## β-Si3N4(0001), surface coverage 6.0 NH2 nm⁻² and 6.0 NH nm⁻², reaction Fe(CO)5 → Fe(CO)4* + CO (neutral ligand's displacement), lateral cell area of 1.50 nm²
ωB97M-V//r2SCAN+rVV10 results
remark: not checked against measurements
energy barrier measured from the adsorbed state: 1.65 eV
ΔETS with reactants at infinite separation as reference: 1.19 eV
reverse activation barrier measured from the adsorbed final state: 0.85 eV
overall reaction barrier, maximum energy rise from any state to a subsequent state, including product desorption: 1.65 eV

## OH-covered a-Ta2O5 with 4.7 OH nm⁻², reaction O-H* + O-AlMeCl* → (O)2AlCl* + CH4 (later ligand exchange; following O-H* + AlMe2Cl → O-AlMeCl* + CH4; the grafted Al is bonded to one O and two OH of the surface), lateral cell area of 1.27 nm²
HSE06-D3(BJ)//r2SCAN+rVV10 results
remark: r2SCAN+rVV10 missed its lab check on barriers; one patch of a glass that a learned potential made
reaction barrier: 0.80 eV
reverse activation barrier measured from the adsorbed final state: 1.24 eV

## SiO2(101) surface (α-cristobalite) bearing 4.9 OH/nm² as single silanols, reaction O-H* + Hf(MeCp)2Me(OMe) → O-Hf(MeCp)Me(OMe)* + MeCpH (first ligand exchange), lateral cell area of 1.63 nm²
RPBE//r2SCAN+rVV10 results
remark: r2SCAN+rVV10 missed its lab check on barriers
Ea, largest rise from a local minimum to a saddle point: 1.44 eV
ΔETS with reactants at infinite separation as reference: 1.71 eV
backward barrier, largest climb from a minimum to a saddle: 0.96 eV

## OH-covered a-InGaZnO4 with 6.9 OH nm⁻², reaction O-Hf(C5H5)(NMe2)2* + H2O → O-Hf(C5H5)(NMe2)(OH)* + HNMe2 (co-reactant's ligand exchange; following O-H* + HfCp(NMe2)3 → O-Hf(C5H5)(NMe2)2* + HNMe2; the grafted Hf is bonded to two O of the surface), lateral cell area of 1.16 nm²
rev-vdW-DF2//r2SCAN+rVV10 results
remark: r2SCAN+rVV10 missed its lab check on barriers; a higher saddle may lie on the way; a lower path may exist; one patch of a glass that a learned potential made; the saddle may be that of another motion
energy barrier measured from the adsorbed state: 0.72 eV
ΔETS with reactants at infinite separation as reference: -0.16 eV
reverse activation barrier measured from the adsorbed final state: 1.02 eV

## fluorinated monoclinic HfO2(-111), with 18.3 F per nm², etch step HBr(g) → Br (on 1 Hf) + H (on 1 O), with the surface's Hf-F and Hf-F formed, and O-Hf and Hf-F parted (HBr splitting its H-Br bond, starting over Hf and O), 1.31 nm² cell
r2SCAN+rVV10 results
remark: not checked against measurements; a higher saddle may lie on the way; the saddle covers only a later part of the step; the surface is metastable, as it has a lower form
energy barrier from the adsorbed state: 0.99 eV
saddle-point energy relative to the separated reactants: 0.63 eV
effective barrier, defined as the largest rise from any state to a later state: 0.99 eV

## unpassivated Co(0001) surface, reaction Me* + H* → CH4 (ligand's removal by adsorbed hydrogen; following CH4 → Me* + H*), lateral cell area of 0.84 nm²
r2SCAN+rVV10 results
remark: not checked against measurements; a higher saddle may lie on the way
reaction barrier: 1.24 eV
reverse activation barrier measured from the adsorbed final state: 0.88 eV

## clean strained Si(001)-(2×1), ε∥ = +1.5%, reaction SiH2Cl2(g) → SiHCl2* + H* (dissociative adsorption) at the two atoms of one dimer (bare Si and bare Si), lateral cell area of 2.44 nm²
r2SCAN+rVV10 results
remark: this method missed its lab check on barriers
energy barrier measured from the adsorbed state: 0.24 eV
energetic span of the reaction path (largest rise from any state to a later one): 0.24 eV

## hydroxylated rutile SnO2(110) with 4.7 on-top OH and 4.7 bridging OH per square nanometre, reaction O-H* + In(acac)3 → O-In(acac)2* + Hacac (first ligand exchange), lateral cell area of 1.29 nm²
RPBE//r2SCAN+rVV10 results
remark: r2SCAN+rVV10 missed its lab check on barriers; crowded by its periodic images; sensitive to the slab's thickness; the saddle may be that of another motion
energy barrier measured from the adsorbed state: 0.23 eV
ΔETS with reactants at infinite separation as reference: 1.48 eV
activation energy of the reverse reaction starting from an intermediate: 0.29 eV

## clean GaSb (110), reaction Bi(CH3)3(g) → Bi(CH3)2* + CH3* (dissociative adsorption; Bi(CH3)2 goes to the Sb atom and CH3 to the Ga atom) at two bonded surface atoms (bare Ga and bare Sb), lateral cell area of 1.58 nm²
rev-vdW-DF2//r2SCAN+rVV10 results
remark: r2SCAN+rVV10 missed its lab check on barriers; a higher saddle may lie on the way
energy barrier measured from the adsorbed state: 1.25 eV
ΔETS with reactants at infinite separation as reference: 0.57 eV
reverse barrier: 1.86 eV
energetic span of the reaction path (largest rise from any state to a later one): 1.25 eV

## clean InP(111)A-2×2, reaction SiH4(g) → SiH3* + H* (dissociative adsorption; SiH3 goes to the P atom and H to the In atom) at two bonded surface atoms (bare In and bare P), 1.80 nm² cell
rev-vdW-DF2//r2SCAN+rVV10 results
remark: r2SCAN+rVV10 missed its lab check on barriers
energy barrier measured from the adsorbed state: 1.05 eV
ΔETS with reactants at infinite separation as reference: 0.85 eV
reverse barrier: 0.78 eV
energetic span of the reaction path (largest rise from any state to a later one): 1.05 eV

## bare Ge(100)-p(2×2), buckled-dimer reconstruction, reaction SiH2(NEt2)2 → SiH2(NEt2)* + NEt2* (dissociative adsorption), lateral cell area of 1.28 nm²
rev-vdW-DF2//r2SCAN+rVV10 results
remark: r2SCAN+rVV10 missed its lab check on barriers; crowded by its periodic images
energy barrier measured from the adsorbed state: 0.47 eV
ΔETS with reactants at infinite separation as reference: -0.65 eV
reverse barrier: 0.28 eV
energetic span of the reaction path (largest rise from any state to a later one): 0.47 eV

## borosilicate glass with four B to 15 Si (modelled as Si30B8O72), reaction Si-O + H2 → Si-H + H-O of one molecule with one Si-O bond, at the bond with the lowest transition state found
PBE0-D3(BJ) on r2SCAN+rVV10 geometries results
remark: barely checked against measurements; the glass is a bond-switching model; probably about 0.2 eV too low, to judge by coupled cluster on molecules
activation energy Ea from the lowest-energy pre-reaction state at the bond: 2.02 eV

## otherwise bare InAs(110), reaction PH3(g) + Cl* → PH2* + HCl(g) (exchange with a surface group; the molecule's H atom bonds to the surface group's Cl atom, and the rest of the molecule stays on the surface) at a surface In atom, H on an adjacent As, 1.57 nm² surface cell
ωB97M-V//r2SCAN+rVV10 results
remark: not checked against measurements; no saddle was found; the barrier may be largely the molecule's release from another site
energy barrier measured from the adsorbed state: 1.99 eV

## anatase TiO2(001) surface hydroxylated with 4.7 singly coordinated (terminal) OH per nm², reaction O-TiBr3* + H2O → O-TiBr2(OH)* + HBr (co-reactant's ligand exchange; following O-H* + TiBr4 → O-TiBr3* + HBr; the grafted Ti is bonded to one O and one OH of the surface), lateral cell area of 1.28 nm²
rev-vdW-DF2//r2SCAN+rVV10 results
remark: r2SCAN+rVV10 missed its lab check on barriers; the barrier may be largely the molecule's release from another site; the saddle covers only part of the step; the saddle may be that of another motion
energy barrier measured from the adsorbed state: 0.46 eV
ΔETS with reactants at infinite separation as reference: -0.17 eV
activation energy of the reverse reaction starting from an intermediate: 0.21 eV
overall reaction barrier, maximum energy rise from any state to a subsequent state, including product desorption: 0.75 eV

## unpassivated Pt(111) surface, reaction AlMe2(OiPr) → AlMe(OiPr)* + Me* (dissociative adsorption), lateral cell area of 1.07 nm²
rev-vdW-DF2//r2SCAN+rVV10 results
remark: r2SCAN+rVV10 missed its lab check on barriers; a higher saddle may lie on the way; a lower path may exist; its electronic state is in doubt; the saddle covers only a later part of the step
activation energy from an intermediate: 0.02 eV
ΔETS with reactants at infinite separation as reference: -2.36 eV

## clean GaN(10-10), strained by +1.5% in its plane, reaction NH3(g) → NH2* + H* (dissociative adsorption; NH2 goes to the Ga atom and H to the N atom) at two bonded surface atoms (bare Ga and bare N), 1.35 nm² cell
HSE06-D3(BJ)//r2SCAN+rVV10 results
remark: r2SCAN+rVV10 missed its lab check on barriers
energy barrier measured from the adsorbed state: 0.80 eV
ΔETS with reactants at infinite separation as reference: -0.79 eV
reverse barrier: 1.19 eV